formula & space group & functional & result \\
\hline
Y$_{3}$Mg$_{3}$IrCuZn & #174 & r2SCAN & Im ε$_{inter}$ at ħω = 0.5 eV 83; Im ε$_{inter}$ at ħω = 0.75 eV 50; Im ε$_{inter}$ at ħω = 1 eV 36; Im ε$_{inter}$ at ħω = 1.25 eV 22; Im ε$_{inter}$ at ħω = 1.5 eV 23; Im ε$_{inter}$ at ħω = 2 eV 17 \\
SrAu$_{3}$In$_{4}$ & #123 & r2SCAN & Im ε$_{inter}$ at ħω = 3 eV 10; Im ε$_{inter}$ at ħω = 5 eV 3.3 \\
LaOs$_{2}$Al$_{2}$B & #123 & r2SCAN & Im ε$_{inter}$ at ħω = 0.5 eV 51; Im ε$_{inter}$ at ħω = 0.75 eV 40; Im ε$_{inter}$ at ħω = 1 eV 21; Im ε$_{inter}$ at ħω = 1.25 eV 21; Im ε$_{inter}$ at ħω = 1.5 eV 15; Im ε$_{inter}$ at ħω = 2 eV 13 \\
ZrGaAl & #62 & r2SCAN & Im ε$_{inter}$ at ħω = 0.5 eV 66; Im ε$_{inter}$ at ħω = 0.75 eV 38; Im ε$_{inter}$ at ħω = 1 eV 35; Im ε$_{inter}$ at ħω = 1.25 eV 33; Im ε$_{inter}$ at ħω = 1.5 eV 25; Im ε$_{inter}$ at ħω = 2 eV 23 \\
SrPtZnGe2 & I-4m2 & r2SCAN & Im ε$_{inter}$ at ħω = 3 eV 15; Im ε$_{inter}$ at ħω = 5 eV 6.7 \\
V$_{4}$Rh$_{4}$Ir$_{5}$ & #87 & r2SCAN & Im ε$_{inter}$ at ħω = 0.5 eV 135; Im ε$_{inter}$ at ħω = 0.75 eV 82; Im ε$_{inter}$ at ħω = 1 eV 68; Im ε$_{inter}$ at ħω = 1.25 eV 61; Im ε$_{inter}$ at ħω = 1.5 eV 56; Im ε$_{inter}$ at ħω = 2 eV 48 \\
AgAu2Zn & Immm & r2SCAN & Im ε$_{inter}$ at ħω = 0.5 eV 55; Im ε$_{inter}$ at ħω = 0.75 eV 37; Im ε$_{inter}$ at ħω = 1 eV 25; Im ε$_{inter}$ at ħω = 1.25 eV 11; Im ε$_{inter}$ at ħω = 1.5 eV 13; Im ε$_{inter}$ at ħω = 2 eV 6.5 \\
rhombohedral Gd2Fe17 & R-3m & r2SCAN & Im ε$_{inter}$ at ħω = 0.5 eV 86; Im ε$_{inter}$ at ħω = 0.75 eV 53; Im ε$_{inter}$ at ħω = 1 eV 35; Im ε$_{inter}$ at ħω = 1.25 eV 28; Im ε$_{inter}$ at ħω = 1.5 eV 23; Im ε$_{inter}$ at ħω = 2 eV 20 \\